PBEsol run on TiNb2Ga4 intermetallic in I4/mmm, Hf dopant on a Ti site, 1 in 4 finished: DOS within ~0.4 eV of EF = 0.390 states/eV per atom
r2SCAN run on V7Al in R-3m, Tl substituting for Al, 1 in 4 finished: substitution energy = 1.7 eV
r2SCAN+rVV10 run on cesium chromium sulfide (CsCr5S8) in C2/m, Cl dopant on a S site (site 1 of 4), 12.5% Cl (remark: not the ground state) finished: total spin magnetic moment of the cell = 16 μB, maximum spin magnetic moment on a single atom = 3.198 μB
r2SCAN run on MgZr3Pd12 intermetallic in P4/mmm, neutral Pd vacancy (site 2 of 5), 32-atom cell finished: average outward breathing displacement of the defect's nearest neighbours = -0.032 Å, maximum host-atom displacement = 0.052 Å